{"compound": "intermetallic Ti2Pd3In", "space_group": "P-3m1, No. 164", "system": "Au incorporated on the Pd sublattice (next to 1 In, 6 Pd and 7 Ti), on 1 of 18 sublattice sites", "method": "r2SCAN+rVV10", "density of states within about 0.4 eV of the Fermi energy [states/eV per atom]": 0.836}
{"compound": "NpCuPO", "space_group": "P4/nmm", "system": "(100) surface, 3.7 Å film", "method": "DFT-HSE06", "remark": "doubtful", "work function φ [eV]": 4.08}
{"compound": "La2Zn3Al6", "space_group": "P-62m", "system": "(10-10) surface, 6.7 Å film", "method": "DFT-PBEsol", "specific surface energy [J/m²]": 1.31}
{"compound": "Cu2HfSeS2", "space_group": "P2_1/m, No. 11", "method": "DFT-PBEsol", "harmonic mean of the directional hole effective masses [m_0]": 0.425, "optical transition energy (median) [eV]": 3.383, "excess enthalpy over a mechanical mixture of P21/m Cu2HfS3 and P21/m Cu2HfSe3 [meV/atom]": 9.538}
{"compound": "cesium potassium magnesium antimonide CsKMg2Sb2", "space_group": "P4mm, No. 99", "method": "DFT-PBEsol", "bulk modulus B0 [GPa]": 19}
{"compound": "intermetallic Ca4PdIn", "space_group": "C2/c, No. 15", "method": "DFT-r2SCAN", "mean atomic volume [Å3/atom]": 30.5}
{"compound": "intermetallic Co5NiAl6", "space_group": "P2/m, No. 10", "method": "DFT-PBEsol", "mean atomic volume [Å3/atom]": 11.3}
{"compound": "CrAl7", "space_group": "Fm-3m", "system": "neutral Cr vacancy, 32-atom cell, Al-rich", "method": "AM05", "remark": "doubtful: it includes the strain energy of another functional's geometry", "ΔEf [eV]": 0.43}
{"compound": "LaTaO4 (lanthanum tantalate)", "space_group": "I4_1/a, No. 88", "system": "(001)-oriented surface, film 5.7 angstroms in thickness", "method": "DFT-PBEsol", "calculated band-gap energy [eV]": 4.29}
{"compound": "intermetallic UPdIn(10-10) surface", "space_group": "P-62m, No. 189", "system": "film 6.2 angstroms in thickness", "method": "DFT (LDA)", "density of states within about 0.2 eV of the Fermi energy [states/eV per atom]": 3.021, "spin polarization near EF [%]": 73.08, "largest atomic spin magnetic moment [μB]": 2.297}
{"compound": "In6P5As", "space_group": "Pmm2", "system": "Zn substituting for In (site 4 of 4), 1 in 12", "method": "r2SCAN+D3(BJ)-ATM", "remark": "doubtful: it includes the strain energy of another functional's geometry", "substitutional energy [eV]": 0.80}
{"compound": "Hf3Rh2PdAl3", "space_group": "P-62m", "system": "(10-10) surface, 6.2 Å film", "method": "DFT-PBEsol", "work function φ [eV]": 4.04}
{"compound": "UNi4Pt", "space_group": "R3m", "method": "DFT-HSE06", "remark": "doubtful: it includes the strain energy of another functional's geometry", "formation energy per atom [eV per atom]": -0.26}
{"compound": "potassium indium telluride KInTe2", "space_group": "I4/mcm, No. 140", "system": "neutral K vacancy defect, 32-atom supercell", "method": "PBEsol+D3(BJ)", "remark": "doubtful: the moment doesn't fit the electron count, so bands are partly filled on this k-mesh", "total spin moment per cell [μB]": 0.720, "largest atomic spin magnetic moment [μB]": 0.042}
{"compound": "Y2HfO5", "space_group": "C2/c", "system": "In substituting for Hf, 1 in 4", "method": "DFT-r2SCAN", "total spin moment per cell [μB]": 1, "largest atomic spin magnetic moment [μB]": 0.120}
{"compound": "CaB2SiO6", "space_group": "R-3", "method": "DFT-PBEsol", "polycrystalline shear modulus in the Voigt-Reuss-Hill approximation [GPa]": 79.69, "Young's modulus E in the Hill approximation [GPa]": 202.8, "single-crystal elastic constant C11 [GPa]": 376.5, "single-crystal elastic constant C12 [GPa]": 94.22}